[LDA] LaSc2Ga2 (I4/mmm): mean density of states in a window of roughly ±0.2 eV centred on E_F = 0.934 states/eV per atom